HSE06 run on Zr8CN2(010) in C2/m, 7.7 Å film finished: electron work function = 3.03 eV
r²SCAN run on SrCuGaN(100) in P4/nmm, 15.0 Å film finished: electron work function = 2.74 eV
PBEsol run on Pt3Ni7(110) in Pmm2, 6.3 Å film finished: electron work function = 5.37 eV
r²SCAN run on ScZrInGa(110) in P4mm, 6.5 Å film finished: electron work function = 3.78 eV
PBEsol run on RhAl6Ge2(10-10) in P-62m, 5.8 Å film finished: electron work function = 4.28 eV
r²SCAN+SOC run on Sc4PtAu2Zn(11-20) in R-3m, 4.7 Å film finished: electron work function = 3.70 eV
HSE12s+SOC run on InTeS(110) in Cmcm, 11.3 Å film finished: electron work function = 4.99 eV
PBEsol run on Pt4AuCu(110) in P4/mmm, 3.9 Å film finished: electron work function = 5.68 eV
PBEsol run on Cu4Al, slab cut parallel to the (110) plane, about 12 Å thick ({210} on the underlying cubic axes), with Pt for the outermost Cu finished: electron work function = 4.91 eV
r²SCAN+rVV10 run on Mg3PdAu(110) in Cmcm, 9.0 Å film finished: electron work function = 3.88 eV
r²SCAN+rVV10 run on Mo3CoNi2Si3 in Imm2, (100) surface, 5.5 Å film finished: electron work function = 4.78 eV
HSE06 run on Sc2Pd2Ge(100) in C2/c, 8.5 Å film finished: electron work function = 3.10 eV
PBEsol run on TaCo2NiSi5(11-20) in P3m1, 7.6 Å film finished: electron work function = 4.79 eV
HSE06+D3(BJ) run on V2CAs2 in R-3m, sheet, 2 layers finished: electron work function = 5.13 eV
HSE06 run on NiAu2Zn, slab cut parallel to the (110) plane, about 8 Å thick, with Ag for the outermost Au finished: electron work function = 4.37 eV
LDA run on Sc2As(10-10) in P-62m, 6.3 Å film finished: electron work function = 3.68 eV
BEEF-vdW run on Ir2CuZn in P4mm, (110) surface, 5.7 Å film finished: electron work function = 5.18 eV
HSE06 run on CaRuCoAs2(100) in I-4m2, 4.0 Å film (remark: doubtful) finished: electron work function = 4.23 eV
HISS run on La3Pt2CuIn3 in P-62m, (10-10) surface, 13.3 Å film finished: electron work function = 2.74 eV
r²SCAN+rVV10 run on Sc4ZrNi5 in P4/mmm, (110) surface, 8.8 Å film finished: electron work function = 3.61 eV
HSE06 run on Ti5Nb(010) in Amm2, 4.9 Å film finished: electron work function = 3.40 eV
PBEsol run on ZrAu2, slab cut parallel to the (100) plane, about 7 Å thick, with Pd for the outermost Au finished: electron work function = 4.01 eV
HSE06 run on Pt2Ag3(101) in I4/mmm, 8.3 Å film finished: electron work function = 4.63 eV
HSEsol run on Ta4Ru3Al(110) in P4/mmm, 8.5 Å film finished: electron work function = 4.57 eV